crystal	space group	system	theory	remark	result
LuRuO4	P21/c	-	r2SCAN and HSE06	-	frequency of the highest polar LO mode 782 cm⁻¹
Y5Mg24	I-43m	-	DFT (r2SCAN)	-	phonon contribution to the Helmholtz free energy (T = 50 K) 31 meV atom⁻¹; phonon contribution to the Helmholtz free energy (T = 100 K) 28 meV atom⁻¹; phonon contribution to the Helmholtz free energy (T = 200 K) 10 meV atom⁻¹; phonon contribution to the Helmholtz free energy (T = 298 K) -19 meV atom⁻¹; phonon contribution to the Helmholtz free energy (T = 600 K) -151 meV atom⁻¹; phonon contribution to the Helmholtz free energy (T = 1000 K) -385 meV atom⁻¹
half-Heusler CaAuBi	-	electrons	r2SCAN + SOC	The undoped crystal's own electrons and holes change the coefficient by 10 μV/K or more up to 10²⁰ per cm³ at 300 K, up to 10²⁰ at 600 K and up to 10²¹ at 900 K, and the second set's often at heavier doping and lower temperature too. Those values hang on the overlap, and on giving electrons and holes the same relaxation time. r2SCAN can close a real gap. HSE06 gives these bands no gap	thermopower S with 1e+18 carriers/cm³ at 900 K -68 μV K⁻¹; thermopower S with 1e+19 carriers/cm³ at 900 K -68 μV K⁻¹; thermopower S with 1e+20 carriers/cm³ at 900 K -69 μV K⁻¹; thermopower S with 1e+21 carriers/cm³ at 900 K -57 μV K⁻¹
TlPd3O4	Fm-3m	-	DFT (r2SCAN)	-	minimum palladium–oxygen bond distance d_min 2.01 Å; minimum thallium–oxygen bond distance d_min 2.36 Å; minimum thallium–palladium bond distance d_min 3.40 Å